Computed values

r2SCAN with a full core hole predicts that a random O atom in a-InGaZnO4 obtained at a quenching rate of 270 K ps⁻¹ (pristine structure) (remark: such values missed their lab check; a learned potential made the glass) has an onset of the O K-edge absorption (where the cross-section reaches 0.25 Mb, with 1 eV broadening, calibrated to ZnO's measured peak, mean over 64 sites) of 532.00 eV, an onset of the O K-edge absorption (where the cross-section reaches 0.25 Mb, with 1 eV broadening, calibrated to ZnO's measured peak, lowest of 64 sites) of 530.68 eV, an onset of the O K-edge absorption (where the cross-section reaches 0.25 Mb, with 1 eV broadening, calibrated to ZnO's measured peak, highest of 64 sites) of 532.78 eV, a scatter (1σ) of the onset of the O K-edge absorption (over 64 sites) of 0.45 eV, an onset of the O K-edge absorption (where the cross-section reaches 0.25 Mb, with 1 eV broadening, calibrated to ZnO's measured peak, mean over the 3 sites where it's bonded to 2 Ga and 1 Zn) of 532.43 eV and an onset of the O K-edge absorption (where the cross-section reaches 0.25 Mb, with 1 eV broadening, calibrated to ZnO's measured peak, mean over the 4 sites where it's bonded to 3 Ga) of 532.56 eV.